Computed values

In4Ga2TeSe5 (space group Cm)
functional: PET-OMat-S+D3(BJ) (machine-learned potential)
arithmetic mean of the Voigt and Reuss shear moduli: 15.69 GPa
Young's modulus (Voigt–Reuss–Hill average): 39.52 GPa
VRH Poisson's ratio: 0.259

zinc-blende cadmium(II) telluride (space group F4̄3m)
functional: RPBE
arithmetic mean of the Voigt and Reuss shear moduli: 12.93 GPa
Young's modulus (Voigt–Reuss–Hill average): 34.02 GPa
elastic tensor component C11: 41.64 GPa
elastic tensor component C12: 25.35 GPa
elastic tensor component C44: 17.62 GPa
VRH Poisson's ratio: 0.316
expt.: shear modulus 14.2 GPa, Young's modulus 36.5 GPa (polycrystal, 298 K, hot-pressed), C11 52.5 GPa, C12 38.4 GPa (zincblende), C44 19.9 GPa (cubic, single crystal), Poisson's ratio 0.41 (zincblende)

Sc₄C₃N (space group Pm3̄m)
functional: MACE-MPA-0 (machine-learned potential)
arithmetic mean of the Voigt and Reuss shear moduli: 77.09 GPa
Young's modulus (Voigt–Reuss–Hill average): 198.3 GPa
frequency of the highest optical mode at Γ in the computed cell: 503.1 cm⁻¹
ΔE_mix vs. Fm3̄m ScN and Fm3̄m ScC: 55.13 meV per atom
VRH Poisson's ratio: 0.286
polycrystalline longitudinal sound velocity: 8.241 km s⁻¹

Sn₂GeSeTe₂ (space group P3m1)
functional: PBEsol
arithmetic mean of the Voigt and Reuss shear moduli: 28.33 GPa
Young's modulus (Voigt–Reuss–Hill average): 70.06 GPa
elastic tensor component C11: 90.72 GPa
elastic tensor component C12: 21.89 GPa
elastic tensor component C13: 30.61 GPa

ordered Ta₀.₂₅Nb₀.₇₅As₀.₅P₀.₅ (space group Cm)
functional: PET-OMAD-S (machine-learned potential)
arithmetic mean of the Voigt and Reuss shear moduli: 88.25 GPa
Young's modulus (Voigt–Reuss–Hill average): 226.1 GPa
VRH Poisson's ratio: 0.281

ordered Mg₀.₅Zn₀.₅Se (space group R3m)
functional: MACE-MPA-0+D3(BJ) (machine-learned potential)
arithmetic mean of the Voigt and Reuss shear moduli: 20.39 GPa
Young's modulus (Voigt–Reuss–Hill average): 54.60 GPa
elastic tensor component C11: 90.77 GPa
elastic tensor component C12: 43.21 GPa
elastic tensor component C13: 35.41 GPa
elastic tensor component C33: 97.96 GPa

CsRb₃PbCl₆ (space group R3̄c)
functional: PET-MAD-S 1.6+D3(BJ) (machine-learned potential)
arithmetic mean of the Voigt and Reuss shear moduli: 7.95 GPa
Young's modulus (Voigt–Reuss–Hill average): 20.63 GPa
elastic tensor component C11: 23.84 GPa
elastic tensor component C12: 13.02 GPa
elastic tensor component C13: 11.94 GPa
elastic tensor component C33: 32.79 GPa

ordered HfSn₀.₅Si₀.₅O₄ (space group I4̄m2)
functional: MACE-MPA-0+D3(BJ) (machine-learned potential)
arithmetic mean of the Voigt and Reuss shear moduli: 57.81 GPa
Young's modulus (Voigt–Reuss–Hill average): 158.6 GPa
frequency of the highest optical mode at Γ in the computed cell: 933.7 cm⁻¹
VRH Poisson's ratio: 0.372
polycrystalline longitudinal sound velocity: 6.261 km s⁻¹
speed of sound (shear waves, polycrystal): 2.829 km s⁻¹

TiTa₂Ru₃ (space group P4/mmm)
functional: PET-OMat-S (machine-learned potential)
arithmetic mean of the Voigt and Reuss shear moduli: 72.16 GPa
Young's modulus (Voigt–Reuss–Hill average): 196.2 GPa
elastic tensor component C11: 351.2 GPa
elastic tensor component C12: 160.5 GPa
elastic tensor component C13: 197.1 GPa
elastic tensor component C33: 288.1 GPa

In3GaSb4 (space group P-43m)
functional: PBEsol
remark: doubtful
arithmetic mean of the Voigt and Reuss shear moduli: 14.79 GPa
Young's modulus (Voigt–Reuss–Hill average): 40.07 GPa
frequency of the highest optical mode at Γ in the computed cell: 190.2 cm⁻¹
VRH Poisson's ratio: 0.355
hardness (Vickers, empirical estimate): 2.233 GPa
polycrystalline longitudinal sound velocity: 3.396 km s⁻¹

Co2NiCu (space group Pmm2)
functional: EAM (force field)
arithmetic mean of the Voigt and Reuss shear moduli: 67.06 GPa
Young's modulus (Voigt–Reuss–Hill average): 177.2 GPa
VRH Poisson's ratio: 0.321

ZrHf2CN2 (space group C2)
functional: MACE-MPA-0 (machine-learned potential)
arithmetic mean of the Voigt and Reuss shear moduli: 176.0 GPa
Young's modulus (Voigt–Reuss–Hill average): 437.1 GPa
frequency of the highest optical mode at Γ in the computed cell: 600.0 cm⁻¹
ΔE_mix vs. Immm ZrHf₂N₃ and Immm ZrHf₂C₃: -64.81 meV per atom

GaAl3PSb2As (space group Pm)
functional: PET-OMAD-S (machine-learned potential)
arithmetic mean of the Voigt and Reuss shear moduli: 31.92 GPa
Young's modulus (Voigt–Reuss–Hill average): 81.49 GPa
frequency of the highest optical mode at Γ in the computed cell: 393.4 cm⁻¹
ΔE_mix vs. Pm GaAl₃PAs₃ and Pm GaAl₃PSb₃: 0.988 meV per atom
VRH Poisson's ratio: 0.277
hardness (Vickers, empirical estimate): 4.820 GPa

ordered Sc₀.₆In₀.₄N (space group I4/mmm)
functional: PBEsol
arithmetic mean of the Voigt and Reuss shear moduli: 129.5 GPa
Young's modulus (Voigt–Reuss–Hill average): 318.9 GPa
elastic tensor component C11: 388.9 GPa
elastic tensor component C12: 84.02 GPa
elastic tensor component C13: 126.3 GPa

Hg₄Zn₂SeS₂Te₃ (space group Pm)
functional: Stillinger-Weber (force field)
arithmetic mean of the Voigt and Reuss shear moduli: 18.85 GPa
Young's modulus (Voigt–Reuss–Hill average): 50.92 GPa
frequency of the highest optical mode at Γ in the computed cell: 405.2 cm⁻¹
ΔE_mix vs. Pm Hg₄Zn₂Se₃Te₃ and Pm Hg₄Zn₂S₃Te₃: -1.994 meV per atom

AsSbS₃ (space group C2/m)
functional: LDA
arithmetic mean of the Voigt and Reuss shear moduli: 15.70 GPa
Young's modulus (Voigt–Reuss–Hill average): 40.41 GPa
frequency of the highest optical mode at Γ in the computed cell: 334.2 cm⁻¹
VRH Poisson's ratio: 0.287